Simulation summary

- SnGeSi2O8 (Cmmm, #65), under an applied pressure of 20 GPa: MACE-MPA-0 (machine-learned potential) cell volume per atom 8.9 Å³ per atom
- BiSbSeTe2 (R3m, #160), +2.4% (0001) biaxial strain: PET-OMat-S+D3(BJ) (machine-learned potential) minimum optical phonon frequency ω_min at the Γ point (imaginary modes negative) 43.28 cm^-1
- TiPt2Pd (P4mm, #99): PBE (remark: doubtful) net spin moment 0.09 μB/atom
- Cu4ClI3 (Cm), at 2 GPa: HSE03 calculated direct band gap 2.110 eV